DFT results

formula & space group & system & method & remark & result \\
\hline
Hf1 O4 Zr1 & Cmmm & As$_{i}$ center & r²SCAN & the guest may have taken a host atom's site & nearest-neighbour As–O distance, charge state +3 1.75 angstrom \\
a-InGaZnO$_{4}$ & - & In atom (bonded to 5 O; to 6 O without the defect; 2.34 Å from the defect) at an O vacancy holding one H (charge +1; as H on metal; the missing O was bonded to 3 In and 1 Ga; nearest metals In at 2.1 Å, In at 2.2 Å, Ga at 2.3 Å, In at 2.3 Å and Ga at 3.3 Å) & LAK on r2SCAN geometries & such values missed their lab check, which had only other elements; a learned potential made the glass & ¹¹⁵In C_Q -148 MHz \\
gaseous Rh(CO)2 & - & name: dicarbonylrhodium & ωB97X-D3(BJ) & - & zero-point vibrational energy 0.411 eV; smallest harmonic wavenumber 80 cm-1; highest harmonic vibrational frequency 2146 cm-1 \\
gas-phase dissociation Nb(OEt)⁻ → Nb⁻ + OEt & - & - & ωB97M-V//ωB97X-D3(BJ) & not checked against measurements; an atom's spin-orbit lowering may be too small; a structure keeps a stray imaginary mode & D(0 K) 4.12 eV \\
one Rh atom on a substrate-free 1H-MoS$_{2}$ single layer with an isolated S vacancy in the upper atomic plane of S & - & at its adsorption site for approach from above & r2SCAN+rVV10 & this method missed its lab check & z − z$_{mid}$, with z$_{mid}$ the mid-plane of the sheet 1.87 angstrom \\
H/Ru(0001) (1 ML, fcc hollow) & - & surface Ru atom (bonded to 2 H and 9 Ru, and to O of the adsorbate; level with the adsorbate-free surface's top heavy atom; one of 2 alike) beside intact adsorbed O3, adsorption density 0.99 nm⁻² & r2SCAN+rVV10 & at best metastable, as a reacted form is lower; a bond of the surface opens & d(Ru–H) 1.89 angstrom; shortest Ru–Ru bond length 2.60 angstrom; largest bond length d(Ru–Ru) 2.76 angstrom; substrate–adsorbate bond distance d(Ru–O) 2.33 angstrom \\
amorphous indium zinc oxide with an atomic In:Zn ratio of 1:1 & - & random O atom, no defects introduced & r2SCAN with a full core hole & such values missed their lab check; a learned potential made the glass & mean O K-edge absorption onset over the 4 sites bonded to 4 In (cross-section threshold 0.25 Mb, 1 eV broadening, calibrated to the measured ZnO peak) 531.35 eV; mean O K-edge leading-edge position at 0.25 Mb for the 4 sites with 1 In and 3 Zn in the first coordination shell (1 eV broadening, calibrated to the experimental ZnO peak position) 532.03 eV; centroid of the O K-edge X-ray absorption spectrum between 528 and 548 eV, broadened by 1 eV, aligned to the experimental peak of ZnO and averaged over 32 sites 538.29 eV; O K-edge NEXAFS centroid position over 528–548 eV, lowest among 32 sites, after broadening by 1 eV and aligning to the peak measured for ZnO 537.48 eV; spectral centre of mass of the O K-edge absorption (528 to 548 eV, 1 eV smearing, calibrated using the measured peak of ZnO, maximum among 32 sites) 538.70 eV; dispersion (1 s.d.) of oxygen K-edge X-ray absorption centroids across 32 sites 0.28 eV \\
amorphous oxide with a metal composition of In:Ga:Zn = 4:2:3 & - & H atom (neighbours Zn at 1.66 Å (which has 4 O), In at 2.01 Å (4 O); nearest O at 2.61 and 2.62 Å) at interstitial H (charge -1; as H on metal; nearest metals Zn at 1.7 Å, In at 2.0 Å, Zn at 2.4 Å, Ga at 3.2 Å and In at 3.2 Å) & LAK on r2SCAN geometries & such values missed their lab check, which had only other elements; a learned potential made the glass; usually not the lowest form at this charge & electric quadrupole coupling constant C_Q of the ²H nucleus 0.060 MHz; asymmetry η$_{Q}$ of the quadrupole coupling tensor 0.10 \\